Calculated properties

When CuGdO2 (I41/amd, tetragonal) is calculated with HSE06 hybrid DFT, the calculated VBM–CBM gap is 3.08 eV.
We ran r²SCAN+rVV10 on a (116)-oriented Ga2LiSbTe2 surface (I-4m2, tetragonal) and found that its specific surface energy is 0.49 J/m².
When F6Na2O16SiW4Zn4 (P-1, triclinic) is calculated with r²SCANh, the heat of formation is -2.44 eV/atom.
When Ba9Cd4Sb8Te (Imm2, orthorhombic) is calculated with r²SCAN+rVV10, the maximum directional lattice thermal conductivity at 300 K from the Boltzmann transport equation with r2SCAN is 1.23 W/m-K.
When the (20-21) surface of Pb4Bi3 (P63/m) is calculated with r²SCAN+rVV10 (remark: perhaps lowered by a distortion), the specific surface energy is 0.47 J/m².
When La2YMg2 (I4/mmm) is calculated with anisotropic Eliashberg theory in PBEsol, the superconducting transition temperature from anisotropic Eliashberg theory is 3.7 K.
We ran r2SCAN meta-GGA on Fe4P12Pa (Im-3, cubic) and found that its volume is 13.7 Å³/atom.
We ran r2SCAN meta-GGA on Sc3MoN4 (Pm-3m) and found that its heat of formation is -1.74 eV/atom.
When a (0001)-oriented CRe2 surface (P63/mmc, hexagonal) is calculated with r2SCAN meta-GGA, the vacuum work function is 5.94 eV.
We ran r2SCAN meta-GGA on Ag2HgSnTe3S (Cm) and found that its EPC constant λ at a p-type doping level of 0.05 holes/atom (r2SCAN) is 0.29, its r2SCAN ωln for hole doping of 0.05 per atom is 5.2 meV, its anisotropic Tc at a doping of 0.05 holes per atom (r2SCAN) is 0.0 K and its superconducting Tc at 0.05 holes/atom (r2SCAN) is 0.0 K.
When the (101) surface of Cs4VSe4 (P-421c) is calculated with r2SCAN meta-GGA, the ionization potential (IP) is 2.08 eV.
When a (110)-oriented B4BeCr3Si surface (Imm2, orthorhombic) is calculated with r2SCAN meta-GGA, the specific surface energy is 2.11 J/m².